Simulation summary

According to r2SCAN+rVV10, an F atom (bonded to Ir of the surface) of the adsorbed product of the step WF6 → WF5* + F* on pristine Ir(111) (coverage 0.98 per nm²) (remark: the product may have lower forms) has a fluorine–iridium bond distance to the surface of 1.94 Å and a height h above the top non-H atom of the adsorbate-free slab of 2.0 Å.